First-principles data

bond scission in adsorbed C2H6 to give 2 CH3* on Rh(111); rev-vdW-DF2 (remark: this method missed its lab check); reaction barrier measured from the adsorbed reactant 1.96 eV; saddle-point energy with respect to the gaseous reactant 1.67 eV
gas-phase reaction Al(C2H5)2(MeCp) → Al(C2H5)(MeCp) + C2H5; PBE0-D3(BJ) (remark: not checked against measurements); heat of reaction, ΔH, at 298 K 282.3 kJ mol⁻¹; ΔS_reaction (T = 298 K, P = 1 bar) 200 J/(mol K)
gas-phase dissociation SeHPh⁺ → SePh + H⁺; ωB97M-V//ωB97X-D3(BJ) (remark: not checked against measurements); dissociation energy D_0 8.35 eV
amorphous In-Ga-Zn oxide (In:Ga:Zn = 3:1:1), Zn atom (neighbours O at 1.97, 2.00 and 2.00 Å; H at 1.76 Å; nearest metal In at 3.08 Å; 1.76 Å from the defect) at an O vacancy holding two H (charge +2; as one H on metal and a hydroxyl; the missing O was bonded to 1 In and 3 Zn; nearest metals In at 2.0 Å, Zn at 2.1 Å, Zn at 2.3 Å, Zn at 2.8 Å and Zn at 3.1 Å); HSE06 ΔSCF on r²SCAN geometries (remark: not checked against measurements; a learned potential made the glass; without the cell's charged background, about 0.2 eV higher per unit of positive charge); ΔBE(Zn 2p) relative to the Zn mean in the defect-free film 0.61 eV
gas-phase reaction AlMe2(SH) → AlMe2 + SH; a collision-limit estimate on CCSD(T)//PBE0-D3(BJ) (remark: not checked against measurements); log10 of an upper bound on the high-pressure rate constant in s⁻¹ at 200 °C -27.7; log10 of an upper bound on the high-pressure rate constant in s⁻¹ at 300 °C -19.8; log10 of an upper bound on the high-pressure rate constant in s⁻¹ at 400 °C -14.3
low-density amorphous InGaZnO4 (5.24 g/cm³), O atom (bonded to 1 In and 3 Zn; 3.96 Å from the defect) at interstitial H (charge -1; as H on metal; nearest metals In at 1.8 Å, In at 1.9 Å, Zn at 2.6 Å, Ga at 2.8 Å and In at 3.4 Å); HSE06 on r²SCAN geometries (remark: such values missed their lab check; a learned potential made the glass; usually not the lowest form at this charge; includes a lasting rearrangement of the glass); electric quadrupole coupling constant C_Q of the O-17 nucleus 2.06 MHz
fluorinated wurtzite ZnO(10-10), with 11.9 F per nm², Cl atom (in Cl3Hf; bonded to Hf, and to 2 Zn of the surface) of reacted HfCl4 (split into Cl3Hf (on F, O and Zn) and Cl (on Zn)), θ = 0.75 nm⁻²; PBEsol ΔSCF on r²SCAN+rVV10 geometries (remark: its lab check passed, but had no case like this; the surface is metastable, as it has a lower form; other products may be lower); binding energy Eb of the chlorine 2p3/2 level with respect to the vacuum level of the surface without adsorbates (calibrated to one measured line) 205.89 eV
H-terminated Si(110), reaction SiHCl3(g) + H* → SiHCl2* + HCl(g) (exchange with a surface group; the two bonds swap partners) at a surface Si atom, surface cell area 1.25 nm²; transition-state theory on ωB97M-V//r²SCAN+rVV10 (remark: not checked against measurements); log10 of the reaction rate per free site in s⁻¹ from the gas at 1 Torr and 400 °C -16.8; log10 of the reaction rate per free site in s⁻¹ from the gas at 1 Torr and 600 °C -12.4; log10 of the reaction rate per free site in s⁻¹ from the gas at 1 Torr and 800 °C -9.6; log10 of the reaction rate per free site in s⁻¹ from the gas at 1 Torr and 1000 °C -7.7; log10 of the surface reaction rate constant in s⁻¹, starting from the adsorbed state, at 400 °C -8.0; log10 of the surface reaction rate constant in s⁻¹, starting from the adsorbed state, at 600 °C -3.3